{"compound": "TlSc13Te20", "space_group": "C2/m", "method": "HSE06", "calculated energy gap [eV]": 0.97}
{"compound": "ScLuGdH3O3", "space_group": "Imm2, No. 44", "method": "r2SCAN", "mass density [g cm⁻³]": 6.99, "E_coh [eV atom⁻¹]": 5.50}
{"compound": "Sm5Sr16K3As2S22", "space_group": "Immm, No. 71", "method": "HSE06", "remark": "4f levels left out", "calculated energy gap [eV]": 1.90}
{"compound": "PrSe2H", "space_group": "P6_3/m, No. 176", "method": "r2SCAN", "remark": "4f moments left out", "net magnetization [μB per atom]": 0.00}
{"compound": "ZrBaP2", "space_group": "I4/mcm, No. 140", "method": "HSE06", "calculated lowest direct bandgap [eV]": 0.87}
{"compound": "PtIrO4", "space_group": "Cmmm", "method": "r2SCAN", "remark": "the magnetic order is undecided", "maximum local moment m_max [μ_B]": 0.38, "net magnetization [T]": 0.00, "absolute DOS spin polarization at E_F [%]": 0.00, "ferromagnetic stabilization energy relative to the lowest competing magnetic order [meV per magnetic atom]": -3}
{"compound": "GaCd4MgLi7Ge3O16", "space_group": "P1, No. 1", "method": "r2SCAN", "shear modulus of elasticity [GPa]": 37, "Young modulus [GPa]": 97}
{"compound": "Zr25Te48", "space_group": "P-31m, No. 162", "method": "r2SCAN", "mass density [g cm⁻³]": 6.04, "energy above the convex hull of competing phases [meV/atom]": 15, "E_coh [eV atom⁻¹]": 4.49, "electronic DOS g(E_F) [per eV per atom]": 0.31}
{"compound": "Hf14Ti4Os15Au5", "space_group": "C2/m", "system": "no spin", "method": "r2SCAN", "mass density [g cm⁻³]": 16.84, "E_coh [eV atom⁻¹]": 7.15, "electronic DOS g(E_F) [per eV per atom]": 0.315}
{"compound": "Be2Sr3Ba3O8", "space_group": "R32, No. 155", "system": "start: r²SCAN", "method": "G0W0 from r2SCAN", "minimum direct G0W0 band gap (r2SCAN starting point) [eV]": 5.19, "difference between the direct and fundamental band gaps (G0W0 from r2SCAN) [eV]": 0.01}
{"compound": "CuHfSi", "space_group": "Pnma, No. 62", "method": "r2SCAN", "cell volume per atom [Å³ per atom]": 15.0}
{"compound": "Al2Ir3Co3", "space_group": "P4/mmm, No. 123", "method": "r2SCAN", "cell volume per atom [Å³ per atom]": 12.7}
{"compound": "HfSn4O10", "space_group": "Cmmm", "system": "(110) surface", "method": "r2SCAN", "specific surface energy [J m⁻²]": 1.52}
{"compound": "Os5Ti3Ge2", "space_group": "R-3m, No. 166", "method": "BEEF-vdW", "cell volume per atom [Å³ per atom]": 14.5}
{"compound": "(1-12) Pb8Li6NaCl24 surface", "space_group": "P-1, No. 2", "method": "r2SCAN", "remark": "perhaps lowered by a distortion", "specific surface energy [J m⁻²]": 0.21}
{"compound": "(100) BePt4 surface", "space_group": "I4/m, No. 87", "method": "r2SCAN", "electron work function [eV]": 5.16}
{"compound": "(01-11) Zn3CuBa4Si19 surface", "space_group": "R3c, No. 161", "method": "r2SCAN", "specific surface energy [J m⁻²]": 0.97}
{"compound": "Li8Mg", "space_group": "I4/mmm", "method": "r2SCAN", "calculated energy gap [eV]": 0.00}
{"compound": "GaCo2Ta2Sb", "space_group": "Pmc2_1, No. 26", "method": "r2SCAN+rVV10", "remark": "the magnetic order is undecided", "maximum local moment m_max [μ_B]": 1.03, "net magnetization [T]": 0.25, "absolute DOS spin polarization at E_F [%]": 11, "ferromagnetic stabilization energy relative to the lowest competing magnetic order [meV per magnetic atom]": 2}
{"compound": "NaLiBa2B12Se2", "space_group": "C2/m", "method": "HSE06", "calculated energy gap [eV]": 0.96}
{"compound": "Sc2SbAs", "space_group": "P4/nmm, No. 129", "method": "r2SCAN", "ΔE_f [eV atom⁻¹]": -1.32}
{"compound": "PoO2", "space_group": "Pbca, No. 61", "method": "HSE06", "calculated lowest direct bandgap [eV]": 3.61}
{"compound": "Al2HgCu2Te5", "space_group": "C222_1, No. 20", "method": "r2SCAN+rVV10", "mass density [g cm⁻³]": 5.95, "energy above the convex hull of competing phases [meV/atom]": 6, "E_coh [eV atom⁻¹]": 3.23}
{"compound": "HgNi2Ti", "space_group": "Pmma, No. 51", "method": "r2SCAN", "net magnetization [μB per atom]": 0.00}
{"compound": "Hg2Ta3Ti2C4", "space_group": "P-3m1, No. 164", "method": "r2SCAN", "incompressibility [GPa]": 184}
{"compound": "MgCaO2", "space_group": "Pmmn, No. 59", "method": "r2SCAN", "cell volume per atom [Å³ per atom]": 11.6}
{"compound": "Ga3Na3Te2O12 garnet", "method": "PBEsol", "ΔE_f [eV atom⁻¹]": -1.63}
{"compound": "WTeO6", "space_group": "R-3, No. 148", "method": "r2SCAN", "calculated energy gap [eV]": 2.42}
{"compound": "FeAl7Nb8O32", "space_group": "Pm", "method": "r2SCAN", "net magnetization [μB per atom]": 0.00}
{"compound": "Ca6Lu4CoNi15GaSi3", "space_group": "P-1", "method": "r2SCAN", "shear modulus of elasticity [GPa]": 50, "Young modulus [GPa]": 130}
{"compound": "(110) In4Cd4Pd4IrLi3 surface", "space_group": "P-43m, No. 215", "method": "r2SCAN+rVV10", "specific surface energy [J m⁻²]": 1.18}
{"compound": "SnO2", "space_group": "P21/c", "method": "G0W0 from r2SCAN (with r2SCAN's spin-orbit coupling added)", "calculated minimum direct band gap (G0W0+SOC) [eV]": 3.69, "calculated offset of the smallest direct gap above the band gap in G0W0 with SOC [eV]": 0.08}